[RPBE] single Ag atom adsorbed on Fe(100): dTS(ad–Fe), shortest, lowest-barrier hop = 2.63 Å, hTS of the easiest hop (zero at the clean surface's outermost atom) = 2.24 Å, Bader charge at the saddle point for the most favorable hop = -0.24 e, abs(μ_spin) on the adatom (Hirshfeld, easiest-hop saddle) = 0.02 Bohr magnetons